First-principles data

DFT (r2SCAN) predicts that TaLaON2 in P1 has an average electron effective mass of 0.55 mₑ. r²SCAN+U gives MnCa4F10 in R-3m an average electron effective mass of 0.78 mₑ. DFT (r2SCAN) predicts that AlSc2YS6 in R3 has an average electron effective mass of 1.20 mₑ. r²SCAN+rVV10 predicts that Rb2H2TeSe in Pm has an average electron effective mass of 0.50 mₑ.